DFT results

[DFT (PBEsol)] HfTiV2O8 in Pm: computed E_gap = 0.00 eV